formula, case, method, remark, energy gain per atom on clustering of isolated adatoms (positive if clustering is favorable) [eV]
"a 3-atom Nb cluster on Si(100)-(2×1), with one H on each dimer atom", "lowest form found, including any reaction with the surface", rev-vdW-DF2, "the same calculation in r2SCAN+rVV10 missed its lab check; an atom lies within the surface; includes the cost of raising sunken adatoms to the surface; it reacts with the surface, and a lower structure may well be missing", 1.24